Computed values

When orthorhombic AgInTeS (space group #24) is calculated with an optimally tuned hybrid with spin-orbit coupling, the calculated band gap is 1.3 eV.

We ran r2SCAN+rVV10 on orthorhombic CdAlSbSe (space group #31) (temperature: 300) and found that its lattice thermal conductivity in its best direction at 300 K by the Boltzmann equation in r2SCAN is 7.67 W/(m K), its mean lattice thermal conductivity with one isotope of each element at 300 K by the Boltzmann equation in r2SCAN is 6.28 W/(m K), its share of the heat-carrying phonons' scattering that is by four-phonon collisions at 300 K by the Boltzmann equation in r2SCAN is 17.0 %, its free path beyond which half of the heat is carried at 300 K by the Boltzmann equation in r2SCAN is 168.1 nm, its lattice thermal conductivity along a at 300 K by the Boltzmann equation in r2SCAN is 7.67 W/(m K) and its lattice thermal conductivity along b at 300 K by the Boltzmann equation in r2SCAN is 4.78 W/(m K).